(0 0 1) orthorhombic SnRhCuS4 surface in No. 74, terminated by Cu over Rh2S4, from the bulk band edges / r²SCAN / ionization potential: 5.45 eV
(1 1 1) cubic magnesium orthogermanate surface in No. 227, terminated by half a plane of Mg over 4 O, from the bulk band edges / HSE / ionization potential: 5.67 eV
(1 1 0) tetragonal iron(II) orthogermanate surface in No. 88, terminated by Fe2O4 over Ge, from the bulk band edges / r²SCAN+U / ionization potential: 5.19 eV
(1 0 1) tetragonal UCaLiF8 surface in No. 82, terminated by F over F and CaF, from the bulk band edges / r²SCAN+U / ionization potential: 7.17 eV
(1 1 0) orthorhombic NaNpO5C surface in No. 31, terminated by O over half a plane of Np2O4, C, O and O, from the bulk band edges / r²SCAN / ionization potential: 5.24 eV
(1 1 0) tetragonal ordered Mg0.5Cd0.5SiAs2 surface in No. 82, terminated by As over MgSi, from the bulk band edges / HSE / ionization potential: 5.41 eV
(1 1 0) orthorhombic CuBSeS surface in No. 24, terminated by S over CuB, from the bulk band edges / r²SCAN / ionization potential: 5.19 eV
BaZr(BO3)2 in R-3c, (0001) surface, ending in half a plane of Ba over BO3, from the bulk band edges / r²SCAN / ionization potential: 4.40 eV
NiCO3 in R-3c, (10-10) surface, ending in O over NiCO, from the bulk band edges / HSE / ionization potential: 8.16 eV
(1 0 0) monoclinic dibarium trisilicate surface in No. 4, terminated by O over Ba, from the bulk band edges / HSE / ionization potential: 7.18 eV
(10-14) rhombohedral calcium zirconium trioxide surface in No. 148, terminated by O over 2 O, from the bulk band edges / r²SCAN / ionization potential: 6.84 eV
majindeite (Mo3Mg2O8), (10-10) slab, terminated by 2 O over Mg2O2, from the bulk band edges / HSE / ionization potential: 6.85 eV